We ran HSE06 on a single oxygen vacancy near the interface between (100)-oriented orthorhombic HfO₂ and the amorphous SiO₂ beneath it (o-HfO₂, d = 3.0 Å from interface 1, 4 Hf neighbours) (remark: one site in one model; this method missed its lab check) and found that its (+1/0) charge transition level above the VBM of amorphous SiO₂ is 4.73 eV, its trap depth below the conduction band of amorphous SiO₂, +1/0 transition is 2.74 eV, its ε(0/-2) − E_VBM (orthorhombic HfO₂) is 5.37 eV, its (0/-2) charge transition level relative to the o-HfO₂ CBM, measured downward is 0.66 eV, its (0/-2) charge transition level above the VBM of amorphous SiO₂ is 5.95 eV and its trap depth below the conduction band of amorphous SiO₂, 0/-2 transition is 1.53 eV.